- Ge5Te6 (C2/m): DFT (LDA) DOS within ~0.4 eV of E_F 0.486 states/eV per atom
- Ba2AlTe4 (P21/m), substitutional arsenic impurity at the tellurium site (site 1 of 3), 1 out of 16: DFT-PBEsol (remark: doubtful) DOS within ~0.4 eV of E_F 0.244 states/eV per atom
- Sr2Ca2Mg(100) surface (I4/mmm), 4.2 Å slab: DFT-PBEsol computed energy band gap 0.0 eV
- C40 tungsten disilicide, substitutional niobium impurity at the silicon site, 1 out of 18: DFT-HSE06 computed energy gap between occupied and unoccupied states 0.000 eV
- Cd2Zn3SSe4 (C2): Stillinger-Weber (force field) lowest optical phonon frequency at Γ (imaginary shown as negative) 100.4 cm^-1
- Sr2Pd2Au2As2BiSb (Imma): SevenNet-0 (machine-learned potential) max. Γ phonon freq. (computed cell) 170.7 cm^-1, mixing enthalpy with respect to P4/nmm SrPdAuAsSb and P4/nmm SrPdAuAsBi -6.416 meV atom⁻¹
- YTaN2O(100) surface (Pnma), 5.7 Å slab: HISS+SOC (remark: doubtful: it includes the strain energy of another functional's geometry) surface energy γ 1.6 J m⁻²
- Mo4C3 (R3m), (11-20) surface, 7.5 Å film: N12 DOS within ~0.2 eV of E_F 0.595 states/eV per atom
- Ni5Cu2 (C2/m): DFT-PBEsol net spin moment 0.3 μB/atom
- Ca2NiZn7 (C222), substitutional silver impurity at the zinc site (site 2 of 5), 1 out of 21: r2SCAN+rVV10 (remark: doubtful) DOS within ~0.4 eV of E_F 0.436 states/eV per atom
- Zr5Ru6Al (C2/m): DFT-r2SCAN DOS within ~0.4 eV of E_F 0.262 states/eV per atom
- Cu2ZrSSeTe (P-1): DFT-HSE06 computed widest gap in the density of states around E_F 0.808 eV, computed energy gap between occupied and unoccupied states 0.808 eV
- Na2ZrTeO6 (R-3), substitutional indium impurity at the zirconium site, 1 out of 4: MGGAC optical reflectance for 589 nm light 7.609 %, refractive index n (λ = 589 nm) 1.761, extinction coefficient at 589 nm 0.021, refractive index n (λ = 193 nm) 1.973, extinction coefficient at 193 nm 0.761
- Cs2PdTe2 (Pbam), neutral Te vacancy, 30-atom cell: DFT-HSE06 computed widest gap in the density of states around E_F 0.644 eV, computed energy gap between occupied and unoccupied states 0.644 eV
- Ir4CoAl5(110) surface (P4/mmm), 6.3 Å slab: PBEsol+DMFT largest local d moment surviving at long times in the paramagnet 0.301 Bohr magnetons, maximum equal-time d-shell moment 1.407 Bohr magnetons, m*/m_band 1.213
- Nb2W3Mo4(11-20) surface (P-3m1), 4.5 Å slab: HSEsol work function 4.5 eV
- AmOBr, Y substituting for Am in a sheet, 12.5% Y: DFT-PBEsol M_tot per cell 42 Bohr magnetons, maximum atom-resolved spin moment 5.310 Bohr magnetons
- La2AgSi (P21/m), neutral vacancy on the silver sublattice, 32 atoms per supercell: r2SCAN+SOC DOS within ~0.4 eV of E_F 0.922 states/eV per atom
- InGa3AsSb3(11-20) surface (R3m), 4.3 Å slab: DFT-r2SCAN computed energy band gap 1.4 eV
- Na2ZnSn2S6 (Fdd2): DFT-HSE06 computed widest gap in the density of states around E_F 2.875 eV, computed energy gap between occupied and unoccupied states 2.875 eV [experimental value: band gap 2.71 eV (orthorhombic)]
- InGa4As4Sb (Imm2): DFT-PBEsol computed energy band gap 0.0 eV
- WCu4Al3, thin (110)-oriented layer, ~8 Å thick, outermost Al replaced by Ta: DFT-HSE06 DOS within ~0.2 eV of E_F 0.353 states/eV per atom
- CuAuIn4 (I422): PET-MAD-S 1.6 (machine-learned potential) isotropic shear modulus μ (Hill approximation) 15.14 GPa, VRH-averaged elastic modulus E 41.93 GPa, mixing enthalpy with respect to I4/mcm AuIn2 and I4/mcm CuIn2 -1.628 meV atom⁻¹, ν_H 0.385, longitudinal acoustic velocity (polycrystalline average) 2.914 km s⁻¹, transverse acoustic velocity v_T in polycrystalline form 1.261 km s⁻¹
- SrCo2Sb2(100) surface (I4/mmm), 8.6 Å slab: DFT-r2SCAN net spin moment 0.6 μB/atom
- NbSe2ICl (P-1), neutral vacancy on the chlorine sublattice, 30 atoms per supercell: HSEsol computed widest gap in the density of states around E_F 1.195 eV, computed energy gap between occupied and unoccupied states 1.195 eV, M_tot per cell 1 Bohr magnetons, maximum atom-resolved spin moment 0.791 Bohr magnetons
- Ti2HgCl4 (P-1), substitutional sulfur impurity at the chlorine site (site 2 of 2), 1 out of 16: HISS (remark: doubtful: the cells may be in different spin or electronic states, so their differences needn't come from the stated change) computed widest gap in the density of states around E_F 1.662 eV, computed energy gap between occupied and unoccupied states 1.662 eV
- HfZrCN(100) surface (I-4m2), 11.5 Å slab: DFT-r2SCAN (remark: doubtful) DOS within ~0.2 eV of E_F 0.186 states/eV per atom
- Sn3Si3CGe5 (Cm): DFT-PBEsol DOS within ~0.4 eV of E_F 0.073 states/eV per atom
- Ni5Ge(010) surface (Cmmm), 10.4 Å slab: PET-OMat-S (machine-learned potential) surface energy γ 2.4 J m⁻²
- Cd3STe2(11-20) surface (P3m1), 8.9 Å slab: r2SCAN+D3(BJ)-ATM conduction band minimum below the vacuum level 3.9 eV
- SrAu6Ga2 (C2/m): DFT-r2SCAN unit cell dimension a 9.982 angstrom, unit cell dimension b 6.980 angstrom, lattice parameter c 5.378 angstrom
- In3Al2Sb5 (R3m), substitutional tin impurity at the aluminum site (site 2 of 2), 1 out of 8: DFT-r2SCAN substitutional energy 1.0 eV